reaction 5 Al(CH3)3(g) + TiF4(g) → TiAl(s) + 4 Al(CH3)2F(g) + 7 CH3(g) by rev-vdW-DF2 (remark: this method missed its lab check, putting depositions too far uphill) => electronic energy change of the reaction, ΔE 11.66 eV, reaction Gibbs energy at 200 °C with all gaseous species at partial pressures of 1 bar 7.81 eV, reaction Gibbs energy at 300 °C with all gaseous species at partial pressures of 1 bar 7.13 eV, reaction Gibbs energy at 400 °C with all gaseous species at partial pressures of 1 bar 6.45 eV
N2H4 on θ-TaN(0001) capped by one full layer of NH standing in for the next N layer, intact molecule, surface coverage 1.12 nm^-2 by r2SCAN+rVV10 (remark: not checked against measurements; an idealized termination) => adsorption energy, defined as E(adsorbate/surface) − E(surface) − E(free adsorbate) -0.36 eV
amorphous 2:1:1 indium-gallium-zinc oxide, In atom (bonded to 5 O and 1 H; to 6 O without the defect; 1.91 Å from the defect) at interstitial H (charge -1; as H on metal; nearest metals Zn at 1.7 Å, In at 1.9 Å, In at 2.6 Å, Zn at 2.7 Å and In at 3.0 Å) by r2SCAN meta-GGA (remark: not checked against measurements; a learned potential made the glass; usually not the lowest form at this charge; without the cell's charged background, about 0.2 eV higher per unit of positive charge; with the core hole its sign may differ) => In 1s binding energy shift in the initial-state approximation, relative to the In mean in the pristine film 0.16 eV, ΔE_B(In 1s, initial state) with respect to the same site in the defect-free cell -0.06 eV
gaseous Ni(OMe)2, name: dimethoxonickel by B2GP-PLYP-D3(BJ)//ωB97X-D3(BJ) (remark: not checked against measurements) => vertical ionization potential 9.73 eV
reaction MoCl5* + B* → MoCl4* + BCl* on Mo(110) precovered with 23.2 B per nm², 1.12 nm² surface supercell by harmonic transition-state theory on optB88-vdW//rev-vdW-DF2 (remark: the same calculation in rev-vdW-DF2 missed its lab check on clean surfaces' barriers; an adsorbed state may be short-lived; the barrier may be too low, as DFT didn't follow the whole path; DFT didn't follow the whole path) => log10 of the reverse rate constant in s⁻¹ at 300 °C, per site at unit coverages -14.1
polar α-In2Se3-type monolayer In2S3 covered with a monolayer of MoSe2, 2×2 top layer, 30° interlayer rotation, √3×√3 polar bottom layer strained to fit, its intrinsic dipole pointing to MoSe2 above its fourfold side by rev-vdW-DF2 with spin-orbit coupling (remark: not checked against measurements) => valence band maximum relative to the vacuum above (at K in the supercell's folded zone) -5.440 eV, VBM weight on layer 1 from the bottom 0.00 %, VBM weight on layer 2 from the bottom 100 %, E_CBM at the supercell Γ point with the upper vacuum level set to zero -4.315 eV, layer 1 character of the conduction-band minimum (bottom layer = 1) 91 %, layer 2 character of the conduction-band minimum (bottom layer = 1) 9 %
wurtzite GaN, (Fe_Ga–H_i) defect complex, charge +1, spin 5/2, about C3v symmetry, nucleus: Ga with 4 N at 1.93 to 2.08 Å, 4.29 Å from the atom with the most spin by r2SCAN on HSE06 geometries => C_Q(⁶⁹Ga) 30.2 MHz, integrated spin magnetization in the atom's Voronoi volume 0.022 electrons
Re [P6_3/mmc, No. 194], As substituting for Re at the I2 intrinsic stacking fault on (0001) by r2SCAN meta-GGA (remark: this method missed its lab check; the reference site may not be converged) => Δγ per 1% of sites (dilute random solution estimate) 28.1 mJ/m²
m-phase ZrO2 (space group P21/c) with 12.5% Ge on the cation sublattice in a clustered, adjacent-site configuration, no external stress, supercell composition Zr28Ge4O64 by r2SCAN meta-GGA (remark: not checked against measurements; the monoclinic phase is strongly distorted) => smallest of the three pseudocubic lattice parameters 5.086 Å, intermediate pseudocubic lattice constant 5.120 Å, largest pseudocubic lattice parameter 5.381 Å
reaction AlH3Br* + TaBr4* → TaHBr4* + AlH2Br* on the Al-terminated Al3Ta(110) surface by harmonic transition-state theory on rev-vdW-DF2 (remark: this method missed its lab check on barriers) => log10 of the forward reaction rate per site in s⁻¹ at unit coverages and 200 °C 2.9, log10 of the forward reaction rate per site in s⁻¹ at unit coverages and 300 °C 4.7, log10 of the forward reaction rate per site in s⁻¹ at unit coverages and 400 °C 6.0, log10 of the reverse rate constant in s⁻¹ at 300 °C, per site at unit coverages 6.0
N-vacancy defect near the interface between Si3N4 and Si(001), site in the amorphous Si3N4 film, 2.3 Å off interface 2, CN = 3 (Si) by HISS (remark: one site in one model; shallow levels aren't counted; includes a wider rearrangement of the stack; probably a metastable form) => charge state of lowest formation energy with E_F at the silicon valence band edge 1 e, equilibrium defect charge for the Fermi level at E_C of Si -1 e
InGaZnO4 (amorphous), H atom (of a hydroxyl; nearest O at 0.992 and 1.69 Å; its O has Ga at 1.93 Å (which has 3 O), In at 2.62 Å (6 O)) at interstitial H (charge -1; as a hydroxyl; nearest metals Ga at 2.2 Å, Zn at 2.3 Å, Ga at 2.7 Å, Ga at 2.7 Å and In at 3.0 Å) by HSE06 on r2SCAN geometries (remark: such values missed their lab check, which had only other elements; a learned potential made the glass; metals trap two of the electrons, and in HSE06 such forms are almost never as stable as charge +1) => ²H NMR quadrupolar coupling parameter C_Q 0.217 MHz, electric field gradient asymmetry parameter 0.07
elementary step cyclo[C(CH2CH3)(SiH)CHCHCHCH]* → C5H4Et* + SiH* on δ-Ni2Si(100) (Ni termination, cell axes b < a < c) by harmonic transition-state theory on rev-vdW-DF2 (remark: this method missed its lab check on barriers) => log10 of the forward rate coefficient in s⁻¹ at 200 °C 6.1, log10 of the forward rate coefficient in s⁻¹ at 300 °C 7.4, log10 of the forward rate coefficient in s⁻¹ at 400 °C 8.4, log10 of the reverse rate constant in s⁻¹ at 300 °C, per site at unit coverages 6.0
TiSi2 [Fddd, No. 70], Ru_Si, a shortest, b intermediate, c longest by PBEsol + defect scattering theory (remark: not checked against measurements) => isotropic average of the dilute-limit defect resistivity per at.% 31.0 μΩ cm per at.%
Si3Ge (P-4m2) with As on 12.5% of the Ge sites (1.5×10²¹ cm⁻³), ordered alloy, periodic array of neutral dopants, at the undoped r2SCAN lattice, no spin-orbit coupling by LAK on r2SCAN geometries (remark: not checked against measurements) => VBM shift upon doping, with host-core alignment -0.111 eV, VBM spectral weight 98 %, fraction of the valence band edge state on arsenic 2.6 %, energy shift of the bottom of the conduction band on doping, with the cores of the host atoms lined up -0.218 eV, CBM spectral weight 90 %, As character of the CBM 10 %
α-quartz SiO2(0001) with a geminal silanol surface concentration of 9.7 × 10¹⁴ cm⁻², surface Si atom (bonded to 3 O, and to O of the adsorbate; 1.0 Å below the adsorbate-free surface's top heavy atom) beside reacted HCHO (turned into CH3O2 (with OH from the slab, on Si)), coverage = 0.70/nm2 by r2SCAN ΔSCF on r2SCAN+rVV10 geometries (remark: its lab check passed, but had no case like this; other products may be lower) => Si 2p3/2 XPS peak position on a binding-energy scale zeroed at the adsorbate-free surface's vacuum level and calibrated with one measured line 108.64 eV, Si 2p3/2 chemical shift referenced to the substrate's own Si 2p3/2 line -0.05 eV, Si 2p3/2 XPS shift due to initial-state effects, measured from the substrate's own peak -0.15 eV, final-state relaxation term in BE(Si 2p3/2) − BE(substrate Si 2p3/2) 0.10 eV